Task: estimate the PBE+D3(BJ) result for W<sub>2</sub>Ti<sub>2</sub>S<sub>3</sub>Se<sub>5</sub> (P3m1).
Answer: electronic DOS in a window of about ±0.4 eV centered on the Fermi energy 0.272 states/eV per atom

Task: estimate the DFT-r2SCAN result for Nb2W5 (C2/m) (+1% uniaxial strain along [100]).
Answer: volume per atom 16.4 Å^3/atom

Q: What does DFT-PBE give for inverse perovskite Sc<sub>3</sub>AlC?
A: The polycrystalline shear modulus in the Voigt-Reuss-Hill approximation is 83.58 GPa, the polycrystalline Young's modulus (Hill) is 196.4 GPa, the C11 is 220.5 GPa, the C12 is 40.76 GPa, the C44 is 79.62 GPa and the Poisson's ratio ν<sub>H</sub> in the Hill approximation is 0.175.

Q: What does DFT (LDA) give for V<sub>2</sub>TaNbSe<sub>8</sub> (C2/m)?
A: The cell parameter a is 11.07 Å, the b-axis lattice constant is 6.629 Å, the lattice constant c is 6.323 Å, the density ρ is 7.215 g cm⁻³, the mean nearest-neighbour distance is 2.449 Å and the interaxial angle β in the conventional cell is 90.41 °.

Task: estimate the TPSS result for TiCo<sub>6</sub>Ge<sub>4</sub>Si<sub>2</sub> (P-6m2) (remark: doubtful: it includes the strain energy of another functional's geometry).
Answer: formation energy -0.44 eV atom⁻¹

Q: What does DFT-PBE give for Al<sub>4</sub>C<sub>2</sub>Ge (R3m) (at 9 GPa) (remark: doubtful: the k-mesh, or the interpolation on it, may be too coarse)?
A: The cell parameter a is 3.172 Å, the lattice constant c is 32.28 Å, the shortest Al–X distance (X in the first shell) is 1.859 Å and the distance from Al to its farthest first-shell neighbor is 2.294 Å.

Task: estimate the DFT-PBEsol result for tetragonal BiNaK₂F₆ (P4/mmm, tetragonal).
Answer: formation energy -2.56 eV atom⁻¹

Q: What does GFN1-xTB (tight binding) give for Ge<sub>3</sub>Si (P3m1) (biaxially strained by -1.2% in the (0001) plane) (remark: without LO-TO splitting)?
A: The highest phonon wavenumber at q = 0 (without LO–TO splitting) is 339 cm^-1.

Task: estimate the DFT-PBE result for Au<sub>2</sub>CdSnTe<sub>4</sub> (I-42m) (at 1 GPa).
Answer: calculated electronic band gap 0.00 eV

Q: What does LAK give for CaSnBi2 (P4/mmm)?
A: The electronic DOS in a window of about ±0.2 eV centered on the Fermi energy is 0.487 states/eV per atom.

Q: What does DFT-PBEsol give for a sheet of Cu2WS4?
A: The min. optical phonon freq. at Γ (imag. as negative) is 93.09 cm^-1.

Q: What does DFT-PBEsol give for MgCdZn<sub>2</sub>O<sub>4</sub> (P3m1) (biaxially strained by -2.25% in the (0001) plane)?
A: The strain energy is 7.457 meV per atom and the average in-plane normal stress (+ tensile, − compressive) is -4.071 GPa.

Q: What does DFT-PBE give for Hf<sub>2</sub>VNi<sub>7</sub> (P-1)?
A: The volume per atom is 12.8 Å^3/atom.

Task: estimate the DFT (LDA) result for Cu<sub>4</sub>WO<sub>4</sub> (I4/mmm).
Answer: calculated lowest direct bandgap 0.281 eV

Q: What does DFT-PBEsol give for BaPd<sub>2</sub>CTe (P4mm) (biaxially strained by -2% in the (001) plane)?
A: The (001) out-of-plane strain is 2.442 %.

Task: estimate the PBEsol+SOC result for MoTaN<sub>2</sub> (P4/mmm) (remark: doubtful).
Answer: electronic DOS in a window of about ±0.2 eV centered on the Fermi energy 0.565 states/eV per atom